Computed values

DFT (r2SCAN) run on monoclinic Ti₃Ac₂Si₂O₁₃ (Pm) finished: ρ = 5.79 g/cm³, atomization energy per atom = 6.73 eV per atom
DFT (r2SCAN) run on tetragonal sodium ruthenium germanide NaRu₂Ge₂ (I4/mmm) finished: ρ = 7.00 g/cm³, decomposition energy (negative if stable) = 30 meV per atom, atomization energy per atom = 4.47 eV per atom, electronic DOS g(EF) = 0.69 per eV per atom